First-principles data

We ran r2SCAN+rVV10 on the reaction GaH(g) + H* → GaH2* (insertion in a surface bond) at a surface N atom on H-terminated AlN(000-1) (H-covered to 0.75 monolayer, 1.00 nm² periodic surface cell) and found that its new Ga-N bond length in the product is 2.07 Å and its new Ga-H bond length in the product is 1.57 Å.